Calculated properties

wurtzite AlN in P63mc, Hf on Al's site, charge -1, spin 1, about Cs symmetry, nucleus: Hf with 5 N at 2.06 to 2.80 Å, part of the defect and with the most spin / DD-PBE0 on HSE06 geometries (remark: hardly checked against measurements for such a metal; the ground state is unsure; the orbital term is left out, and may be large; the isotropic part lacks core polarization) / isotropic ¹⁷⁷Hf hyperfine coupling a: 83.0 MHz / axial ¹⁷⁷Hf hyperfine coupling b (A∥ = a + 2b): 13.2 MHz
bare monoclinic HfO2(-111), reaction MeOH → OMe* + H* (dissociative adsorption), 1.31 nm² cell / transition-state theory on RPBE//r2SCAN+rVV10 (remark: r2SCAN+rVV10 missed its lab check on barriers) / log10 of the rate constant of crossing the barrier in s⁻¹ (from the adsorbed state, 100 °C): 9.6 / log10 of the rate constant of crossing the barrier in s⁻¹ (from the adsorbed state, 200 °C): 10.2 / log10 of the rate constant of crossing the barrier in s⁻¹ (from the adsorbed state, 300 °C): 10.6 / log10 of the rate constant of crossing the barrier in s⁻¹ (from the adsorbed state, 400 °C): 10.9
one F atom replacing one O atom in a-Ga2O3, at the oxygen site whose three bonds to gallium measured 1.82, 1.87 and 2.16 Å before defect formation / hybrid DFT (HSE06) (remark: a learned potential made the glass; not checked against measurements; one site in one model) / Fermi level, counted upwards from the conduction band minimum, at which the ion takes two electrons and parts into a neutral O vacancy and a distant ion (charge +1): -0.10 eV
Ga-on-Al substitution close to the Al2O3/Al0.25Ga0.75N(0001) heterointerface, Al2O3/Al0.25Ga0.75N interface #1 (Ga-polar, (0001)), 2.8 Å on the amorphous Al2O3 side, bonded to 6 O / hybrid DFT (HSE06) (remark: one site in one model) / net spin moment (charge state 0): 0.00 μB / length of the Ga atom's shortest bond, to O (charge state 0): 1.855 Å / intrinsic atomic orbital (IAO) charge of the Ga atom (charge state 0): 1.11 e
SiH3N(CH3)2 adsorbed on Si-terminated IrSi(011) (axes b < a < c) precovered with 2.5 CH2CHCH2 per nm², 1.57 nm² surface supercell / rev-vdW-DF2 (remark: this method missed its lab check on clean surfaces; the layer rearranges into a higher form than its reference, and a lower one may exist; it may split as it lands; a pose with a barely broken bond is lower; an adsorbed state may be short-lived) / change in adsorption energy from the clean surface (positive if weaker): 1.08 eV
gaseous S(OEt)2, name: diethoxosulfur / binary-encounter-Bethe (BEB) theory on Hartree-Fock orbitals with an ωB97M-V threshold (remark: not checked against measurements) / electron energy at the peak of the ionization cross section: 80 eV
vanadium and nitrogen co-doped monoclinic ZrO2 (P21/c) with cation-site and anion-site dopant fractions of 6.25% and 3.12% respectively, stress-free, Zr30V2O62N2 SQS supercell, one configuration / DFT (r2SCAN) (remark: not checked against measurements) / energy relative to the polar Pca21 phase: -49.8 meV per formula unit
GeH2(OH)-SiH3 + NH4⁺/F⁻ (aqueous Ge–Si cleavage, SiGe cluster model), 3 additional explicit water molecules, 1 M preassociated etchant, associative pathway / LC-ωPBE-D3(BJ)/SMD//B3LYP-D4 (remark: this method missed its lab check) / Gibbs energy of the reactant complex relative to the separated reactants (25 °C): 25.8 kJ/mol / Gibbs energy of the first intermediate relative to the separated reactants (adduct, 25 °C): 33.3 kJ/mol / Gibbs energy of the second intermediate relative to the separated reactants (with the bond broken and a new group on the center, 25 °C): 149.1 kJ/mol / Gibbs energy of the third transition state relative to the separated reactants (H transfer, 25 °C): 148.6 kJ/mol / Gibbs energy of the product complex relative to the separated reactants (25 °C): 30.4 kJ/mol